Computed values

| crystal | symmetry | case | functional | result |
|---|---|---|---|---|
| AgGeSiP<sub>3</sub> | Cc, no. 9 | - | DFT-HSE06 | calculated band-gap energy 0.57 eV |
| NiRhAs | P4/nmm, no. 129 | - | DFT-r2SCAN | modulus of rigidity 71 GPa; Young's modulus E 192 GPa |
| eta2-CuAl | C2/m, no. 12 | - | RPBE | adsorption energy of atomic nitrogen at the GGA-RPBE level -0.57 eV |
| Mg<sub>2</sub>TeO<sub>5</sub> | Cmcm, no. 63 | - | DFT-HSE06 | calculated direct band gap 4.31 eV; calculated band gap with SOC 4.32 eV; mass density 4.38 g/cm^3; ΔE vs. competing phases 32 meV/atom |
| HfTiRu<sub>2</sub> | P4/mmm, no. 123 | - | DFT-r2SCAN | modulus of rigidity 110 GPa; Young's modulus E 282 GPa |
| (001)-oriented Nd<sub>2</sub>Nb<sub>3</sub>Si<sub>4</sub> surface | Pnma, no. 62 | - | DFT-r2SCAN | electron work function 3.75 eV |
| CaPtP | Pmc2<sub>1</sub>, no. 26 | - | DFT-r2SCAN | mass density 7.47 g/cm^3; ΔE vs. competing phases -101 meV/atom; cohesive energy E<sub>c</sub> 5.01 eV atom⁻¹; density of states at the Fermi level 0.05 per eV per atom |
| BaCu<sub>3</sub>O<sub>4</sub> | Cmmm, no. 65 | - | DFT-r2SCAN | first-step weight loss due to O<sub>2</sub> release 8.2 % |
| Th(TeO3)2 | P21/c | (011) surface | DFT-r2SCAN | surface energy γ 0.47 J/m² |
| KY2AgS4 | Cmcm | - | DFT-HSE06 | calculated direct band gap 2.32 eV; calculated band gap with SOC 2.20 eV |
| Ni<sub>47</sub>Ge<sub>16</sub>As | I4/mmm, no. 139 | - | DFT-r2SCAN | magnetic moment per atom 0.00 μB per atom |
| YZr5N4 | C2/m | - | DFT-PBEsol | bulk elastic modulus 180 GPa |